## germanium diselenide in I4̄2d, Li incorporated on the Ge sublattice (Li_Ge), 1 in 10
DFT (r2SCAN) results
computed largest gap near E_F: 1.407 eV
computed energy gap between occupied and unoccupied states: 0.000 eV
experimental value: undoped GeSe2 (amorphous): optical gap = 2.2 eV (optical absorption)